Computed values

Crystal & Space group & System & Functional & Remark & Isotropic ¹⁹F hyperfine coupling constant [MHz] & ¹⁹F axial hyperfine parameter (A∥ − a_iso)/2 [MHz] \\
\hline
cubic Y2O3 & Ia-3 & F on O's site next to N on O's site, charge -1, spin 1/2, about C1 symmetry, nucleus: F with 4 Y at 2.30 to 2.46 Å, part of the defect, 2.32 Å from the atom with the most spin & PBEsol on HSE06 geometries & this charge is never the stable one; in a test radical the isotropic part was over 25% off the all-electron value & 215 & 24.0 \\
rutile TiO2 & P42/mnm & F on O's site next to F on O's site, charge +1, spin 1/2, about C1 symmetry, nucleus: F with 3 Ti at 2.12 to 2.14 Å, part of the defect, 4.06 Å from the atom with the most spin & r2SCAN on HSE06 geometries & this charge is never the stable one; in a test radical the isotropic part was over 25% off the all-electron value & 0.01 & 0.56 \\